Simulation summary

Crystal, Symmetry, Method, Total magnetic moment per atom [μB/atom]
ZrIrHg, Cmcm, LDA, 0.00
BiK2Mg2Sb, "P4mm, #99", r²SCAN, 0.00